Simulation summary

We ran harmonic transition-state theory on RPBE//rev-vdW-DF2 on the reaction Ru(chd)(CO)3* → Ru(CO)3* + chd* on Al-terminated RuAl(100) precovered with 22.3 Ru per nm² (1.61 nm² cell, chd: 1,3-cyclohexadiene) (remark: the barrier may be too high, as the path starts above the reactants' lowest state; the program warned about an electronic state; the search may have missed a lower arrangement of the layer; may be too fast, as any rise to the separated fragments isn't counted) and found that its log₁₀ of the surface reaction probability per collision from the gas phase at 300 °C is 0.0. We ran harmonic transition-state theory on RPBE//rev-vdW-DF2 on SiHCl3(ad) → SiCl3(ad) + H(ad) on Co/Si-terminated CoSi(100) precovered with 20.5 × 10¹⁴ Co atoms/cm² (supercell area of 1.17 nm²) (remark: the path may rise further; only an estimate, as no saddle converged; may be too fast, as any rise to the separated fragments isn't counted; further bonds break past the saddle) and found that its log₁₀ of the surface reaction probability per collision from the gas phase at 300 °C is -15.3. We ran harmonic transition-state theory on rev-vdW-DF2 on H2O(ads) → OH(ads) + H(ads) on Mo(110) at an I precoverage of 6.2 nm⁻² (supercell area of 1.12 nm²) (remark: this method missed its lab check on clean surfaces' barriers; any barrier to entering the layer is left out) and found that its log10 of the reactive uptake coefficient at 300 °C, excluding site blocking by the layer is -3.1. We ran harmonic transition-state theory on rev-vdW-DF2 on the reaction Ir(MeCp)(cod)* → Ir(cyclo[CCH2CH2CHCHCH2CH2CH])(MeCp)* + H* on Ir(111) precovered with 7.4 O per nm² (1.61 nm² cell, cod: 1,5-cyclooctadiene) (remark: this method missed its lab check on clean surfaces' barriers; any barrier to entering the layer is left out; may be too fast, as any rise to the separated fragments isn't counted) and found that its log10 of the reactive uptake coefficient at 300 °C, excluding site blocking by the layer is -4.1. When dissociation of adsorbed N2H4 into 2 adsorbed NH2 on Rh(211) at a Cl precoverage of 5.6 nm⁻² (supercell area of 1.07 nm²) is calculated with harmonic transition-state theory on rev-vdW-DF2 (remark: this method missed its lab check on clean surfaces' barriers; any barrier to entering the layer is left out), the log10 of the reactive uptake coefficient at 300 °C, excluding site blocking by the layer is 0.0. When AlH(CH3)2(a) → Al(CH3)2(a) + H(a) on Al-terminated Al3Ti(110) predosed to a coverage of 8.6 Br atoms/nm² (supercell area of 1.4 nm²) is calculated with harmonic transition-state theory on rev-vdW-DF2 (remark: this method missed its lab check on clean surfaces' barriers; the layer has a lower arrangement that the search missed; the surface itself rearranges; counts from the reactant's rearranged layer; may include a further rebuilding of the surface; a lower path, on which other bonds change too, may exist; any barrier to entering the layer is left out), the log10 of the reactive uptake coefficient at 300 °C, excluding site blocking by the layer is -0.9. When the reaction Si3H8* → SiH3SiH2SiH2* + H* on Si-terminated TaSi2(10-12) precovered with 6.5 I per nm² (1.53 nm² cell) is calculated with harmonic transition-state theory on r2SCAN+rVV10//rev-vdW-DF2 (remark: the same calculation in rev-vdW-DF2 missed its lab check on clean surfaces' barriers; the surface itself rearranges; the search may have missed a lower arrangement of the layer; the barrier may be far too high, as the top wasn't joined to the reactant; no saddle, as the path falls straight to the products; further bonds break past the saddle), the log10 of the reactive uptake coefficient at 300 °C, excluding site blocking by the layer is -17.8. We ran harmonic transition-state theory on RPBE//rev-vdW-DF2 on the reaction Ru(Me-amd)2(CO)2* → Ru(Me-amd)(CO)2* + Me-amd* on Ru(0001) precovered with 15.7 Zn per nm² (1.59 nm² cell, Me-amd: N,N'-dimethylacetamidinate) (remark: DFT didn't follow the whole path; may be too fast, as any rise to the separated fragments isn't counted) and found that its log₁₀ of the surface reaction probability per collision from the gas phase at 300 °C is -25.0. We ran harmonic transition-state theory on RPBE//rev-vdW-DF2 on the reaction Si2H6* → 2 SiH3* on Ni/Si-terminated NiSi(111) precovered with 1.9 Me-amd per nm² (1.54 nm² cell, Me-amd: N,N'-dimethylacetamidinate) (remark: the search may have missed a lower arrangement of the layer; the barrier may be far too high, as the top wasn't joined to the reactant; getting through the layer probably has a higher barrier; no saddle, as the path falls straight to the products) and found that its log10 of the reactive uptake coefficient at 300 °C, excluding site blocking by the layer is -13.5. When the reaction Ti(N(CH3)2)2Cl2* → Ti(CH3NCH2)(N(CH3)2)Cl2* + H* on Si-terminated C54-TiSi2(111) precovered with 8.8 Cl per nm² (supercell area of 1.36 nm²) is calculated with harmonic transition-state theory on optB88-vdW//rev-vdW-DF2 (remark: the same calculation in rev-vdW-DF2 missed its lab check on clean surfaces' barriers; the barrier may be too high, as the path starts above the reactants' lowest state; the surface itself rearranges; counts from the reactant's rearranged layer; the top may be too high, as its layer is in a higher form than the reactant's; the search may have missed a lower arrangement of the layer; may include a further rebuilding of the surface; may be too fast, as any rise to the separated fragments isn't counted), the log10 of the reactive uptake coefficient at 300 °C, excluding site blocking by the layer is -11.0. We ran harmonic transition-state theory on optB88-vdW//rev-vdW-DF2 on the reaction MoO2Cl2* → MoO2Cl* + Cl* on Si-terminated Mo3Si(110) precovered with 7.4 CH3 per nm² (1.35 nm² cell) (remark: the same calculation in rev-vdW-DF2 missed its lab check on clean surfaces' barriers; the layer has a lower arrangement that the search missed; the saddle has no imaginary mode on a rigid slab; the surface itself rearranges; the layer rearranges into a higher form than its reference, and a lower one may exist; may be too fast, as any rise to the separated fragments isn't counted) and found that its log10 of the reactive uptake coefficient at 300 °C, excluding site blocking by the layer is -1.7. When the reaction SiH3N(CH3)2* → N(CH3)2* + SiH3* on Si-terminated IrSi(011) (axes b < a < c) precovered with 3.8 N(CH3)2 per nm² (supercell area of 1.57 nm²) is calculated with harmonic transition-state theory on rev-vdW-DF2 (remark: this method missed its lab check on clean surfaces' barriers; the layer rearranges into a higher form than its reference, and a lower one may exist; any barrier to entering the layer is left out; only an estimate, as no saddle converged; may be too fast, as any rise to the separated fragments isn't counted), the log10 of the reactive uptake coefficient at 300 °C, excluding site blocking by the layer is -4.8. We ran harmonic transition-state theory on optB88-vdW//rev-vdW-DF2 on the elementary step H2* → 2 H* on the Si-terminated (112) surface of tetragonal WSi2 bearing 9.6 preadsorbed Cl per nm² (supercell area of 1.24 nm²) (remark: the same calculation in rev-vdW-DF2 missed its lab check on clean surfaces' barriers; the barrier may be far too high, as the path may not begin at the reactant's lowest pose; the saddle has no imaginary mode on a rigid slab; the surface itself rearranges; counts from the reactant's rearranged layer; the search may have missed a lower arrangement of the layer; may include a further rebuilding of the surface; DFT didn't follow the whole path) and found that its log10 of the reactive uptake coefficient at 300 °C, excluding site blocking by the layer is -7.7. We ran harmonic transition-state theory on RPBE//rev-vdW-DF2 on the reaction Al(CH3)2Cl* → Al(CH3)Cl* + CH3* on Al/Ni-terminated NiAl(110) precovered with 3.0 Me-amd per nm² (1.64 nm² cell, Me-amd: N,N'-dimethylacetamidinate) (remark: any barrier to entering the layer is left out; may be too fast, as any rise to the separated fragments isn't counted) and found that its log10 of the reactive uptake coefficient at 300 °C, excluding site blocking by the layer is -34.3. When the reaction Cu(P(CH3)3)(Cp)* → Cu(P(CH3)3)* + (Cp)* on Al-terminated θ-CuAl2(001) precovered with 16.4 H per nm² (supercell area of 1.83 nm²) is calculated with harmonic transition-state theory on r2SCAN+rVV10//rev-vdW-DF2 (remark: the same calculation in rev-vdW-DF2 missed its lab check on clean surfaces' barriers; the saddle has no imaginary mode on a rigid slab; the surface itself rearranges; may include a further rebuilding of the surface; any barrier to entering the layer is left out; may be too fast, as any rise to the separated fragments isn't counted), the log10 of the reactive uptake coefficient at 300 °C, excluding site blocking by the layer is 0.0. When the reaction Ti(N(CH3)2)2Cl2* → Ti(N(CH3)2)Cl2* + N(CH3)2* on Al-terminated γ-TiAl(110) precovered with 3.7 N(CH3)2 per nm² (supercell area of 1.37 nm²) is calculated with harmonic transition-state theory on RPBE//rev-vdW-DF2 (remark: the layer rearranges into a higher form than its reference, and a lower one may exist; may be too fast, as any rise to the separated fragments isn't counted), the log10 of the reactive uptake coefficient at 300 °C, excluding site blocking by the layer is -61.1. We ran harmonic transition-state theory on rev-vdW-DF2 on dissociation of adsorbed Si2Cl6 into 2 adsorbed SiCl3 on the Si-terminated NbSi2(10-12) surface precovered with 5.2 Br per nm² (supercell area of 1.53 nm²) (remark: this method missed its lab check on clean surfaces' barriers; the barrier may be too low, as DFT didn't follow the whole path; may be too fast, as any rise to the separated fragments isn't counted) and found that its log10 of the reactive uptake coefficient at 300 °C, excluding site blocking by the layer is -13.2.